First-principles data

compound, space group, case, functional, result
RbVCl₃, "P6₃/mmc, #194", transition: Néel, "r²SCAN+U fit to orders, mean field", mean-field Néel temperature by the fit to orders 486 K
LaScF₆, "Fm3̄m, #225", -, r²SCAN+U, theoretical least direct gap 7.57 eV